Compound  Symmetry  Case  Method  Result
CaLa intermetallic  P4/nmm, #129  (110) surface plane, film 10.5 angstroms in thickness  r2SCAN  nearest-neighbor distance averaged over all atoms 3.656 Å; slab thickness d between the centres of the outermost atoms 8.235 Å; minimum distance between any two atoms 3.524 Å
(11-20) ScTlGeBr₆ surface  P312, #149  film 3.5 angstroms in thickness  HSE06  nearest-neighbor distance averaged over all atoms 2.549 Å; slab thickness d between the centres of the outermost atoms 3.324 Å; minimum distance between any two atoms 2.422 Å
scandium oxide (ScO)  R-3m, #166  (10-10) surface plane, film 9.5 angstroms in thickness  r2SCAN  nearest-neighbor distance averaged over all atoms 2.030 Å; slab thickness d between the centres of the outermost atoms 9.524 Å; minimum distance between any two atoms 1.934 Å
AgBrCl  Cm, #8  2D form, 2 ML  r2SCAN+D3(BJ)  nearest-neighbor distance averaged over all atoms 2.514 Å; vertical distance between the top and bottom atoms 8.734 Å; average interlayer spacing 5.719 Å
Hf3CoGe2  Pnma  (100) surface, 10.5 Å film  r2SCAN  nearest-neighbor distance averaged over all atoms 2.503 Å; slab thickness d between the centres of the outermost atoms 10.33 Å; minimum distance between any two atoms 2.345 Å
MoSn2O6  P42/mnm  (001) surface, 19.4 Å film  r2SCAN  nearest-neighbor distance averaged over all atoms 1.984 Å; slab thickness d between the centres of the outermost atoms 17.95 Å; minimum distance between any two atoms 1.738 Å
Co₂In₃ intermetallic  P-3m1, #164  (0001) surface plane, film 10.5 angstroms in thickness  r2SCAN  nearest-neighbor distance averaged over all atoms 2.652 Å; slab thickness d between the centres of the outermost atoms 9.064 Å; minimum distance between any two atoms 2.629 Å
YPd2Si  P63/mmc  (10-10) surface, 11.0 Å film  r2SCAN  nearest-neighbor distance averaged over all atoms 2.588 Å; slab thickness d between the centres of the outermost atoms 9.617 Å; minimum distance between any two atoms 2.475 Å